formula	space group	case	theory	remark	result
Zn2Pt19Ag15	Cm	middle pair	HSE06	doubtful: it includes the strain energy of another functional's geometry	interaction energy of the pair (negative for attraction) -0.186 eV
GaCo2Ge	No. 225	-	r2SCAN-L	-	density of states within about 0.2 eV of the Fermi level 0.347 states/eV per atom; mean Fermi velocity 5.615 10⁵ m/s; spin polarisation near the Fermi level 33.20 %; largest spin moment on one atom 0.695 μB
HgAg2O4	No. 88	-	r²SCAN	-	lattice constant a 5.952 Å; lattice constant c 10.13 Å
diiron silicide (11-20)	No. 164	thickness t = 5.8 Å	r²SCAN	-	density of states within about 0.2 eV of the Fermi level 0.745 states/eV per atom; spin polarisation near the Fermi level -36.63 %; largest spin moment on one atom 2.758 μB
Hf2Rh	Fd-3m	Ta substituting for Hf (6-fold site), 1 in 16	rVV10	doubtful: it includes the strain energy of another functional's geometry	substitution energy 0.62 eV
Ga4ZnMg5	No. 123	neutral zinc antisite on the gallium site (ZnGa) (site 2 of 2), 40-atom cell, chemical potentials of the pure elements	HSE06	doubtful: it includes the strain energy of another functional's geometry	formation energy 0.06 eV
silver tetrabromomercurate (1 0 1)	No. 121	thickness t = 10.7 Å	TASK	-	calculated smallest direct gap 2.433 eV
W	Pm-3n	-	GGA-PBEsol	-	density of states within about 0.4 eV of the Fermi level 0.441 states/eV per atom
PdMg7C4	No. 227	large pair separation	PBEsol+DMFT	-	largest lasting moment of a d shell in the paramagnet 0.013 μB; largest instantaneous moment of a d shell 0.665 μB
RbEuS2	R-3m	(11-20) surface, 4.1 Å film	TM	-	net magnetic moment 1.50 μB/atom
Au4AgMgCa	No. 119	-	r2SCAN+D3(BJ)-ATM+SOC	-	density of states within about 0.4 eV of the Fermi level 0.305 states/eV per atom; energy of mixing from CaMgAg5 and CaMgAu5 in the I-4m2 structure -47.26 meV/atom
Au2Zr	No. 139	palladium on the gold site (PdAu), 1 of 18 replaced	r²SCAN	-	density of states within about 0.4 eV of the Fermi level 0.472 states/eV per atom
SnTiS3Se	No. 8	-	HISS	doubtful	calculated smallest direct gap 1.617 eV
AlWO4	No. 65	antimony on the tungsten site (SbW), 1 of 4 replaced	MS2	doubtful: it includes the strain energy of another functional's geometry	substitution energy 1.61 eV
TlAuSb	No. 33	indium on the thallium site (InTl) (site 2 of 2), 1 of 8 replaced	r2SCAN+SOC	-	density of states within about 0.4 eV of the Fermi level 0.280 states/eV per atom
AlCu3S4	No. 121	neutral aluminum antisite on the copper site (AlCu) (site 1 of 2), 40-atom cell, chemical potentials of the pure elements	GGA-PBEsol	-	formation energy -2.31 eV